Simulation summary

formula, space group, system, functional, remark, result
elementary step HCOOH* → CHOH* + O* on CH₂CHCH₂-covered Ru(0001) with 2.9 preadsorbed CH₂CHCH₂ per nm², -, 1.02 nm² cell, r2SCAN+rVV10//rev-vdW-DF2, not checked against measurements; an adsorbed state may be short-lived, "energy change of the surface reaction, each species adsorbed on its own -0.47 eV"
a shorted capacitor of wurtzite Al0.67Sc0.33N (0001) on Mo(110) and under Ti-ended TiN(111), -, "8 cation planes thick, ordered alloy with zigzag chains of the rarer cation, bcc Mo and rock-salt TiN strained to fit the film, abrupt single-domain model, polarized toward the top interface, at the interface that the polarization points toward", r2SCAN+rVV10, not checked against measurements; the top electrode is strained by up to 5.6%, interfacial separation (outermost film cations to first electrode plane) 2.61 angstrom; first-layer buckling of the electrode 0.23 angstrom; QTAIM charge per unit area on the closer half of the electrode 0.03 e/nm²; ⟨q_Bader⟩ of the film's outermost N atoms -2.23 e; maximum N–cation rumpling at the film's termination (positive for N outward) -0.51 angstrom
H at an interstitial site in amorphous In-Hf-Zn oxide (In:Hf:Zn = 3:1:2 at. ratio), -, "145-atom sample no. 6, Fermi level at the conduction band minimum, against ½H2", HISS, a learned potential made the glass; not checked against measurements, formation energy at the most stable site in charge state +1 -0.96 eV; formation energy at the most stable site in charge state -1 (hydride only at charge -1) -0.08 eV
bare β-Si₃N₄ (0001) surface, -, "C atom (bonded to 3 H and Al, and to Si of the surface) of intact adsorbed AlMe2(OiPr), coverage 0.67 per nm²", PBEsol ΔSCF on r2SCAN+rVV10 geometries, "its lab check passed, but had no case like this; the surface is metastable, as it has a lower form; at best metastable, as a reacted form is lower", "C 1s core-level binding energy (CLBE, from the surface's pre-adsorption vacuum level, aligned to one measured peak) 291.15 eV"
H-terminated 4H-SiC(0001) (one H per surface Si atom), -, "etch step (*C)Si(OH)3 + H2O(g) → *CH + Si(OH)4(g) (H2O breaking the last Si-C back bond; once the site has reacted with 2 H2O), 0.98 nm² cell", r2SCAN+rVV10, may include the relief of strain in an etched pit; on the hexagonally stacked one of this polytype's two terraces, "r(C–H) (newly formed bond, product) 1.08 angstrom"
aqueous cleavage of the Si-Si bond of SiH(OH)-SiH₂ in the ring SiH(OH)(SiH₂)₅ (a cluster model of amorphous silicon) by HF₂⁻, -, "3 further explicit waters, etchant at 1 mol/L, associative path", r2SCAN-D4/SMD//B3LYP-D4, this method missed its lab check, "G_rel of the product complex (25 °C, reference: infinitely separated reactants) -87.5 kJ mol⁻¹"
interstitial oxygen near the interface between amorphous SiO₂ and monolayer MoS₂, -, "0.2 Å into the monolayer MoS2 from interface 1, bonded to 1 S at charge 0, bonded to 1 S at charge -2, Fermi level at the VBM of monolayer MoS2, against O2 molecules", HISS, one site in one model; not checked against measurements, E_f (q = 0) -0.56 eV
the aqueous reaction HF + Si(OH)3(OGeF3) → Si(OH)4 + GeF4, -, "undissociated molecules at 1 mol/L in pure water, no explicit solvent", ωB97M-V/C-PCM//B3LYP-D4, checked against only a few measurements, reaction Gibbs energy Δ_rG at 25 °C 2.8 kJ mol⁻¹
α-cristobalite SiO₂(101) slab bearing 4.9 single silanols (≡Si-OH) per square nanometer of surface, -, "band of the C-O stretch of CO bonded to Ru (the lower in wavenumber of 2 such; one mode per cell) at the reacting site after the step Ru(chd)(CO)3 → Ru(chd)(CO)2* + CO (chd = 1,3-cyclohexadiene), 1.6 nm² cell", rev-vdW-DF2, not checked against measurements; the product may have lower forms, "integrated IR absorption intensity per cell, polarised along the surface normal 4.9 km/mol"
wurtzite GaN, -, "Pt in an interstitial position, charge +1, spin 1/2, about C1 symmetry, nucleus: Ga with 4 N at 1.89 to 2.10 Å and 1 Pt at 2.45 Å, 2.45 Å from the atom with the most spin", HSE, "the sign means little, as η is near 1", nuclear quadrupole coupling constant (NQCC) of gallium-69 34.7 MHz; nuclear quadrupole coupling asymmetry η 0.93
reaction Ru(dmbd)(CO)3* → Ru(dmbd)(CO)2* + CO* on Al-terminated RuAl(100) precovered with 6.2 CH3 per nm², -, "1.61 nm² cell, dmbd: 2,3-dimethylbutadiene", harmonic transition-state theory on rev-vdW-DF2, "this method missed its lab check on clean surfaces' barriers; the barrier may be too high, as the path starts above the reactants' lowest state; a lower path may have been missed; DFT didn't follow the whole path; may be too fast, as any rise to the separated fragments isn't counted", "log10(k_f/s⁻¹) at 200 °C -2.0; log10(k_f/s⁻¹) at 300 °C 0.3; log10(k_f/s⁻¹) at 400 °C 1.9; log10(reaction probability per collision from the gas) at 300 °C, site blocking by the layer ignored -12.8"
Nb4N3, I4/mmm, Ti migration by the interstitial mechanism, r²SCAN, -, net Bader charge of the Ti atom in the transition state 1.41 e; Ti magnetic moment at the saddle point 0 μ_B; relaxation volume ΔV_rel at the transition state 19.3 Å³; d_min(Ti-N) at the TS 2.08 angstrom
clean β-Mo₂N(001), -, "ordered monolayer of the carboxylic acid C19H38O2 (R-COOH → RCOO* + ½ H2, R = octadecyl), 5.54 molecules per nm², 1 per cell", BEEF-vdW on rev-vdW-DF2 geometries, not checked against measurements; r2SCAN+rVV10's magnetism here may be an artefact, bare-substrate work function 4.06 eV
dissociation of adsorbed SiH₄ into SiH₃* and H* on Si-terminated TaSi₂(101̄2) bearing 3.9 N(CH₃)₂ per nm², -, 1.53 nm² cell, RPBE//rev-vdW-DF2, "not checked against measurements; the layer rearranges into a higher form than its reference, and a lower one may exist; the surface itself rearranges", "energy change of the surface reaction, each species adsorbed on its own -0.50 eV"
CH3 adsorbed on Al/Sc-terminated Al3Sc(111) precovered with 2.5 acac per nm², -, "2.03 nm² cell, acac: acetylacetonate", rev-vdW-DF2, -, closest C(ads)–Al(surf) contact 2.10 angstrom; closest C(ads)–Sc(surf) contact 2.70 angstrom; largest C-H bond length inside the adsorbate 1.11 angstrom
otherwise clean InN(10-10), -, "reaction Ga(C2H5)3(g) + NH2* → NH(Ga(C2H5)2)* + C2H6(g) (exchange with a surface group; the two bonds swap partners) at a surface In atom, a neighbouring N bears H, 1.61 nm² cell", HSE06-D3(BJ)//r2SCAN+rVV10, not checked against measurements; other bonds change too; the surface rearranged as it relaxed, "E_rxn (separated products vs. separated reactants) -0.06 eV; ΔE_rxn from the separated reactants to the adsorbed products, prior to desorption -0.55 eV; energy required to desorb the gaseous product 0.49 eV"
pristine AlN(101̄0), -, "F atom (in F4Mo; bonded to Mo, and to Al of the surface; F-Mo 2.17 Å, F-surface Al 1.79 Å; one of 2 alike) of reacted MoF6 (split into F4Mo (on Al and N) and 2 × F (on Al)), coverage 1.08 per nm²", r2SCAN on r2SCAN+rVV10 geometries, other products may be lower, ground-state QTAIM charge of F -0.78 e; initial-state F 1s CLS range over like atoms (max − min) 0.05 eV
scission of the Si-N bond of SiF₃-NHSiH₃ (a Si3N4 model cluster) by HF₂⁻ in aqueous solution, -, "2 further explicit waters, etchant at 1 mol/L, an alternative to the lowest path found, associative path", PBE0-D3(BJ)/SMD//B3LYP-D4, this method missed its lab check; ωB97M-V's Si-N barriers are far below those from measured etch rates, "ΔG‡(25 °C, largest rise from reactants or any earlier minimum) 32.8 kJ mol⁻¹"
rhombohedral LaAlO₃, -, "substitutional Ti on the Al site, charge +1, atom: Al with 6 O at 1.88 to 1.91 Å, 3.8 Å from the defect", r²SCAN, -, Al Bader charge q (ground state) 2.52 e; shift in the QTAIM atomic charge of Al from its value in the defect-free crystal 0.00 e
gaseous Pt(CO)3(NMe3)⁺, -, "doublet, cation of: tricarbonyl(trimethylamine)platinum", ωB97X-D3(BJ), -, ∠(C–Pt–N)_max 155 deg
HfZrO4, Pc, "N on O's site next to Sc on Hf's site, polar orthorhombic phase, Hf and Zr in alternate (001) planes, charge +1, at a 3-fold site of O, C1 symmetry, atom: the defect's N, with 1 O, 1 Sc and 1 Zr as neighbours", r²SCAN, -, maximum eigenvalue of the atom's 3×3 on-site Hessian block (all other atoms frozen) 27.9 eV/Å²; middle eigenvalue of the on-site force-constant matrix with all other atoms held fixed 19.8 eV/Å²; lowest eigenvalue of the single-atom Hessian (all other atoms frozen) 5.58 eV/Å²
NbC, Fm-3m, "B trapped at a vacancy of Nb, B next to 3 C", r²SCAN, -, Bader charge on B 1.75 e; volume of the B atom's Bader basin 3.4 Å³
Pd 4-mer on clean Si(100) reconstructed p(2×2) with buckled dimers, -, unreacted with the surface, HSE06+D3(BJ)//r2SCAN+rVV10, the same calculation in r2SCAN+rVV10 missed its lab check; an atom lies within the surface; rests on an intact structure that is metastable against reacting with the surface; the flat form isn't level, ΔE(upright or heaped − flat-lying) 0.86 eV
SiH₃N(CH₃)₂ adsorbed on the CH₃-precovered Si-terminated NbSi₂(101̄2) surface (7.8 CH₃/nm²), -, 1.53 nm² cell, r2SCAN+rVV10//rev-vdW-DF2, the same calculation in rev-vdW-DF2 missed its lab check on clean surfaces; the surface itself rearranges; an adsorbed state may be short-lived; it may split as it lands; may include a further rebuilding of the surface; it binds differently on the clean surface, ΔE_ads relative to the clean surface (positive = weaker adsorption) 1.46 eV
amorphous 2:1:2 indium-gallium-zinc oxide, -, "O atom (bonded to 2 Ga and 1 Zn; 2.66 Å from the defect) at an O vacancy holding one H (charge -1; as H on metal; the missing O was bonded to 3 In and 1 Ga; nearest metals Ga at 1.8 Å, In at 2.2 Å, In at 2.4 Å, In at 2.5 Å and Ga at 3.4 Å)", LAK on r2SCAN geometries, "such values missed their lab check; a learned potential made the glass; it may ionize in a larger cell; metals trap two of the electrons, and in HSE06 such forms are almost never as stable as charge +1", NQCC C_Q for ¹⁷O 4.30 MHz
"SiHCl₃(ads) → SiHCl₂(ads) + Cl(ads) on Mo₃Si(110) (Si termination, I precoverage 5.9 nm⁻²)", -, 1.35 nm² cell, harmonic transition-state theory on rev-vdW-DF2, "this method missed its lab check on clean surfaces' barriers; an adsorbed state may be short-lived; the layer rearranges into a higher form than its reference, and a lower one may exist; only an estimate, as no saddle converged", "log10 k_b (s⁻¹ per site, unit coverages) at 300 °C 9.7"
Cl dopant at the O site of amorphous Ga-Zn-O with cation ratio Ga:Zn = 2:1, -, "at an O site originally bonded to Ga at 1.86 Å, Ga at 1.92 Å, Ga at 2.02 Å", HISS, a learned potential made the glass; not checked against measurements; one site in one model, "Fermi level, counted upwards from the conduction band minimum, at which the ion takes two electrons and parts into a neutral O vacancy and a distant ion (charge +1) 0.45 eV"
electron-attachment-induced fragmentation of vapor-phase TiCl₄(NH₃) into TiCl₃(NH₃)⁻ and neutral Cl, -, -, CCSD(T)//ωB97X-D3(BJ), not checked against measurements; a large triples correction, thermochemical threshold at 0 K 2.00 eV
otherwise clean AlAs(110), -, "reaction Cl* + H* → HCl(g) (recombinative desorption) at two top atoms that face each other across a trough (Al-Cl and As-H), 1.36 nm² cell", r2SCAN+rVV10, -, "reaction-induced change in the cell's outward surface dipole, with any gaseous byproduct removed, relative to the surface before the step 0.17 e Å"
the reaction Co(CO)3(NO)* → Co(CO)3* + NO* on Al/Co-terminated CoAl(110) precovered with 2.2 CH3CH(CH2)CH3 per nm², -, 0.91 nm² cell, harmonic transition-state theory on r2SCAN+rVV10//rev-vdW-DF2, "the same calculation in rev-vdW-DF2 missed its lab check on clean surfaces' barriers; an adsorbed state may be short-lived; it may split as it lands; the layer rearranges into a higher form than its reference, and a lower one may exist; the barrier may be far too high, as the top wasn't joined to the reactant; no saddle, as the path falls straight to the products; the slab's lower magnetic state isn't used; may be too fast, as any rise to the separated fragments isn't counted", log10(k_f/s⁻¹) at 200 °C 7.4; log10(k_f/s⁻¹) at 300 °C 8.3; log10(k_f/s⁻¹) at 400 °C 8.8
"antipolar orthorhombic HfO₂ (space group Pbca) with substitutional lanthanum at 6.25% of cation sites, charge-compensating vacancies at 1.56% of O sites and uncompensated vacancies at another 3.12% of O sites", -, "stress-free, one quasi-random Hf30La2O61 cell", GGA-PBEsol, not checked against measurements, "shortest pseudocubic lattice parameter 5.006 angstrom; pseudocubic lattice parameter b_pc, with a_pc ≤ b_pc ≤ c_pc 5.074 angstrom; longest pseudocubic lattice parameter 5.242 angstrom"
H₂O + Ge(OH)₃(NHGeF₃) → Ge(OH)₃(NH₂) + GeF₃(OH) (in water), -, "undissociated molecules at 1 mol/L in pure water, no explicit solvent", r2SCAN-D4/SMD//B3LYP-D4, checked against only a few measurements, reaction Gibbs energy Δ_rG at 25 °C -9.8 kJ mol⁻¹